We ran PET-OMat-S (machine-learned potential) on Mn₆CuAlC₂ (P4/mmm) (remark: without LO-TO splitting) and found that its highest phonon wavenumber at q = 0 (without LO–TO splitting) is 718 1/cm.
When In₅AlP₆ (P4̄m2) (3 GPa) is calculated with PBEsol, the lowest zone-center optical phonon frequency (negative if imaginary) is 45.19 1/cm.
When silica (P6₂22) (under biaxial strain of +1.6% in the (112̄0) plane, other dimensions fixed) is calculated with PBE, the electron band mass is 0.51 m_e. In the lab, SiO2 (amorphous) shows an electron mass of 0.5 m_e (film, tunnelling effective mass, thermally grown thin oxide, Fowler-Nordheim tunnelling).
When CdS (P63mc) is calculated with WC, the computed lowest direct bandgap is 0.905 eV. In experiments on CdS (sphalerite, F-43m), the band gap is 2.42 eV (298 K).
We ran LDA on MnTaP₂ (P3̄m1) and found that its density of states within about 0.2 eV of the Fermi energy is 0.587 states/eV per atom, its mean Fermi velocity ⟨vF⟩ is 3.109 10⁵ m/s, its DOS spin polarization near EF is -7.31 % and its largest on-site spin moment is 1.789 μ_B.
When CaF2 (Fm-3m) is calculated with WC, the computed electronic band gap is 7.60 eV. When CaF2 (Fm-3m) is measured, the band gap is 12.0 eV (fluorite).
When MnZrO₃ (R3c) is calculated with SevenNet-0 (machine-learned potential), the C44 is 59.44 GPa, the VRH Poisson's ratio is 0.325, the vL (polycrystal) is 6.548 km/s, the aggregate shear-wave velocity VS is 3.338 km/s and the ΘD (elastic) is 477.3 K.
When Ba₂SrTi₃O₉ (Cm) is calculated with rigid-ion Morse (force field) (remark: doubtful), the polycrystalline shear modulus in the Voigt-Reuss-Hill approximation is 89.23 GPa, the modulus of elasticity (Hill average) is 226.7 GPa, the VRH Poisson's ratio is 0.270, the vL (polycrystal) is 7.038 km/s, the aggregate shear-wave velocity VS is 3.949 km/s and the ΘD (elastic) is 562.7 K.
We ran Buckingham (force field) on titanium dioxide (Fd3̄m) (+1.5% equibiaxial strain in (001)) and found that its strain energy is 1.000 meV/atom and its average in-plane normal stress (+ tensile, − compressive) is 0.423 GPa.
When Ba₃ZrSn₂O₉ (P4/mmm) (-1.2% equibiaxial strain in (001)) is calculated with PBE, the mh* (harmonic average over directions) is 1.772 m_e, the strain energy is 4.360 meV/atom and the average in-plane normal stress (+ tensile, − compressive) is -3.768 GPa.
When HfZr3O8 (Amm2) is calculated with PBE, the electron band mass is 0.84 m_e.
When SI (Aea2) is calculated with LDA (remark: doubtful: it relaxed to a cell whose proportions differ from the given one's by over 8%), the mh* (harmonic average over directions) is 0.431 m_e.
We ran PET-MAD-S 1.6 (machine-learned potential) on TaNbMo₃ (Cm) and found that its lowest zone-center optical phonon frequency (negative if imaginary) is 131.9 1/cm.
We ran PET-OMat-S (machine-learned potential) on La2V2O7 (Fd-3m) and found that its bulk modulus K is 168 GPa.
We ran r2SCAN+rVV10 on CdSn₅S₆ (Pm) (+0.75% equibiaxial strain in (010)) and found that its mh* (harmonic average over directions) is 0.357 m_e, its strain energy is 0.449 meV/atom and its average in-plane normal stress (+ tensile, − compressive) is 0.404 GPa.
When iron (I4̄3m) is calculated with PBE (remark: doubtful), the density of states within about 0.4 eV of the Fermi energy is 1.084 states/eV per atom and the DOS spin polarization near EF is -19.53 %.
We ran PBE on a sheet of HfSn2S3Se3 (remark: doubtful) and found that its ionization potential is 6.23 eV.
When Si₃Ge₂Sn (Imm2) (uniaxially strained by -2.4% along [100]) is calculated with LDA, the mean atomic volume is 22.0 Å^3/atom.
We ran SevenNet-l3i5 (machine-learned potential) on Na2TaSbO6 (R-3) and found that its bulk modulus K is 141 GPa.
When thallium bismuth selenide (R3̄m) (fixed TlBiS₂ cell) is calculated with LDA (remark: without LO-TO splitting), the highest phonon wavenumber at q = 0 (without LO–TO splitting) is 164 1/cm.
When CsFeCrF₆ (Imma) is calculated with r2SCAN, the net magnetic moment μ is 0.00 μB/atom.
We ran HSE06@PBE on ZnHfTa₂O₈ (P2) and found that its computed lowest direct bandgap is 5.713 eV.
When ordered Sn₀.₂₅Si₀.₇₅O₂ (C2/m) ([100], [010] shear strain component = +3%) is calculated with PBE, the mh* (harmonic average over directions) is 1.378 m_e, the strain energy is 4.277 meV/atom and the tangential stress is 5.029 GPa.
We ran PBEsol on fluorite-type AuGa₂ and found that its density of states within about 0.2 eV of the Fermi energy is 0.311 states/eV per atom.